Computed values

HSE12s predicts that Ga2AgCuV4 in Pm (remark: doubtful) has a ΔE_mix vs. P21/m V2CuGa and P21/m V2AgGa of 9.477 meV/atom.